DFT results

formula, space group, case, functional, remark, γ_surf [J/m^2], observed
NiSi, Pmmn, "(001) facet, thickness t = 18.7 Å", rVV10, doubtful: it includes the strain energy of another functional's geometry, 1.82, -
NbMo, Cmmm, "(100) surface, 9.7 Å film", PET-MAD-S 1.6 (machine-learned potential), -, 2.94, -
InGa2Sb2As, P3m1, "(11-20) facet, thickness t = 8.6 Å", DFT (PBE), doubtful: it includes the strain energy of another functional's geometry, 0.35, -
Ba3Sc2O6, I4/mmm, "(101) facet, thickness t = 8.1 Å", rigid-ion Morse (force field), -, 0.87, -
ordered PbS0.5Se0.5, P4/mmm, "(110) facet, thickness t = 12.0 Å", MACE-MPA-0 (machine-learned potential), -, 0.13, -
α-cristobalite SiO2, -, "(001) facet, thickness t = 5.3 Å", BKS (force field), -, 3.13, "SiO2 (amorphous): mean surface energy 0.259 J/m² (296 K, surface in air, HF solution calorimetry)"
GaSc2N3, P-3m1, "(10-10) facet, thickness t = 10.9 Å", DFT (PBE), -, 2.57, -
CdSiCTe, R3m, "(11-20) facet, thickness t = 3.9 Å", DFT (PBEsol), -, 0.45, -
Bi2O2Se, I4/mmm, "(100) facet, thickness t = 7.7 Å", DFT (LDA), -, 0.72, -
ordered Zr0.5Ti0.5O2, P2_1, "(001) facet, thickness t = 10.3 Å", r²SCAN+rVV10, doubtful: it includes the strain energy of another functional's geometry, 2.67, -
Li2MgTl, Fm-3m, "(110) facet, thickness t = 7.1 Å", PET-MAD-S 1.6 (machine-learned potential), -, 0.66, -
B20 RuSi, -, "(001) facet, thickness t = 4.7 Å", DFT (r2SCAN), doubtful: it includes the strain energy of another functional's geometry, 2.15, -